Crystal, Symmetry, experimental value, Theory, Remark, Formation energy from the elements [eV per atom]
Ba6PtAg, Amm2, -, optPBE-vdW, -, -0.35
Mg3SnSe4, P4/mmm, -, r²SCAN, -, -1.13
Cd4Zn2Se2TeS3, P1, -, LDA, doubtful: it includes the strain energy of another functional's geometry, -0.59
B8As7P, P3m1, -, PET-MAD-S 1.6 (machine-learned potential), -, -0.12
LuRhH6, R-3m, -, revTPSS, -, -0.28
indium orthoniobate, Pnc2, -, r2SCAN+D3(BJ)-ATM, -, -2.51
YPd6Ga, P4/mmm, -, optB88-vdW, doubtful: it includes the strain energy of another functional's geometry, -0.65
CaRhAs, P-6m2, -, MS2, doubtful: it includes the strain energy of another functional's geometry, -0.78
Sc2RhNi, P4/mmm, -, MACE-MPA-0 (machine-learned potential), -, -0.76
RuIrGeSi, P4mm, -, vdW-DF2, doubtful: it includes the strain energy of another functional's geometry, 0.14
BaSnZr2O6, Imm2, -, r²SCAN, -, -3.11
Sn9C, R3m, -, r²SCAN, -, 0.39
Lu2PbF2, R-3m, -, rVV10, -, -1.96
Cd6SnO8, Fm-3m, -, rSCAN, doubtful: it includes the strain energy of another functional's geometry, -1.39
NaScBi2O6, R3, -, r2SCAN+D3(BJ)-ATM, -, -1.93
Sr2LaSbO6, C2/m, -, PBEsol, -, -2.72
BeSiBi2, I-42d, -, r2SCAN+SOC, -, 0.33
tetragonal iron hemiboride, I4/mcm, formation enthalpy = -71.13 kJ/mol (298 K), SCAN, doubtful: it includes the strain energy of another functional's geometry, -0.30
ordered Cs0.5K0.5LiTe, P-3m1, -, vdW-DF, -, -1.21
Hf2N2Se, Immm, -, PET-OMat-S (machine-learned potential), -, -1.68
Cd2HgZn3S6, P3m1, -, MACE-MPA-0+D3(BJ) (machine-learned potential), -, -0.67
Ga2AlBP4, P3m1, -, PET-OMat-S (machine-learned potential), -, -0.27
Pb5STe4, C2/m, -, r²SCAN, -, -0.53
SnPbSi, Imm2, -, AM05, doubtful: it includes the strain energy of another functional's geometry, 0.29